First-principles data

HSE06 on r2SCAN+rVV10 geometries gives La/W-codoped Hf0.5Zr0.5O2 in the antipolar Pbca phase, 12.5 cation% La and 6.25 cation% W (no applied stress, one SQS realization with cell contents Hf13Zr13La4W2O64) (remark: not checked against measurements) an offset of the highest occupied level from that of the polar Pca2_1 phase, aligned at the anions of 0.09 eV and a conduction-band-minimum shift from the polar Pca21 phase's value, anion-aligned of -0.02 eV.
r2SCAN predicts that an O atom (bonded to 4 In at 2.10 to 2.42 Å) in amorphous ternary oxide containing indium and zinc in a mole ratio of 5 to 1 (defect-free quenched configuration #5) (remark: such values missed their lab check; a learned potential made the glass) has a ¹⁷O quadrupole coupling constant (C_Q) of 2.48 MHz and an EFG tensor asymmetry of 0.56.
LAK on r2SCAN+rVV10 geometries gives γ-InSe (R3m) with 3.12 % of the Se atoms substituted by Br, i.e. 5.3×10²⁰ Br per cm³ (bulk layered host, neutral dopant superlattice, site next to 3 In on the +z side of its layer, pristine r2SCAN+rVV10 lattice constants, dopant site symmetry 3m, without spin-orbit coupling) (remark: the same calculation in HSE06 missed its lab check; another form is close in energy, and other methods may prefer it) a calculated carrier-induced bandgap shift at matched electron density (undoped host, uniform neutralising background) of 0.000 eV.
HSE06 predicts that an O vacancy near the interface of amorphous La2O3 on amorphous HfO2 (0.4 Å into the amorphous HfO2 from interface 2, at a site bonded to 3 Hf + 1 La, Fermi level at the VBM of amorphous La2O3, against O2 molecules) (remark: one site in one model; not converged with the cell's size; a lower structure may be missing; not checked against measurements) has a formation energy of the defect with charge q = +2 of -0.93 eV.
r2SCAN predicts that copper diffusion via vacancies in NiSi2 (Fm-3m) (Ni-site substitutional–vacancy pair, vacancy also on the Ni site) (remark: not checked against measurements; an upper bound; activation energies built on it missed their lab check) has a migration energy for three-dimensional diffusion of 3.42 eV and an energy of the highest solute–vacancy exchange transition state above the lowest-energy solute–vacancy pair of 2.67 eV.
PBEsol gives NiAl (Pm-3m) (shear plane (110), shear direction [001], constant isotropic confining pressure 4 GPa, all other stresses relaxed, stress and strain zeroed after pressurization) a true stress in shear at 1.4% strain of 1.87 GPa, a true stress in shear at 3.5% strain of 4.65 GPa, a true stress in shear at 7% strain of 9.04 GPa, a true stress in shear at 10.5% strain of 12.8 GPa, a true stress in shear at 14% strain of 15.6 GPa and a true stress in shear at 17.5% strain of 17.5 GPa.
DD-PBE0 on HSE06 geometries gives gallium replacing aluminum paired with carbon replacing nitrogen (Ga_Al–C_N) in wurtzite AlN (P6_3mc) (Q = +1, S = 1, ~C1) an integrated spin density summed over all Al sites of 0.18 electrons, an integrated spin density summed over all C sites of 1.22 electrons, an integrated spin density summed over all Ga sites of 0.02 electrons and an integrated spin density summed over all N sites of 0.58 electrons.
HSE06-D3(BJ) gives the band of the symmetric N-H stretch of weakly hydrogen-bonded NH2 bonded to Hf and Si (one mode per cell) at the reacting site after the step N-H* + HfCl4 → N-HfCl3* + HCl on α-cristobalite SiO2(101) with 4.9 NH2 per nm² (1.6 nm² cell) (remark: not checked against measurements; one of several forms of this termination; the product may have lower forms) an infrared intensity I⊥ (per cell, field perpendicular to the surface plane) of 2.0 km/mol.
harmonic transition-state theory on rev-vdW-DF2 predicts that CH2NC(a) → CH2(a) + CN(a) at the Si-terminated Mo5Si3(110) surface (remark: this method missed its lab check on barriers) has a 200 °C forward rate constant, log10(k/s⁻¹) of 0.2, a 300 °C forward rate constant, log10(k/s⁻¹) of 2.3, a 400 °C forward rate constant, log10(k/s⁻¹) of 3.8 and a log10 kb (s⁻¹ per site, unit coverages) at 300 °C of -1.4.
r2SCAN+rVV10 gives the ligand transfer F* + HBr → Br* + HF, which hands Br to a top Mg atom (originally bonded to 5 F) on (110) surface of MgF2 (1.58 nm² surface cell) (remark: not checked against measurements; the ligand ends on another atom) a ΔE_rxn (separated reactants → separated products) of 0.39 eV.
r2SCAN predicts that AlAs (F-43m) with Zn on 6.25% of the Al sites (1.4×10²¹ cm⁻³) (periodic array of neutral dopants, at the undoped r2SCAN lattice, no spin-orbit coupling) (remark: not checked against measurements) has a hole–dopant scattering potential (rms matrix element × cell volume) for states 0.78 Å⁻¹ apart and 0.18 eV from the band edge of 81 eV Å³.
RPBE on rescaled r2SCAN geometries predicts that H trapped at a vacancy of Ta in Ta4N5 (I4/m) (H coordinated by 1 N, vacancy formation energy included, H referenced to H2 gas and removed Ta to elemental Ta) (remark: not checked against measurements) has a heat of solution without zero-point correction of 2.11 eV and a zero-point-corrected dissolution energy (zero-point term from r²SCAN) of 2.27 eV.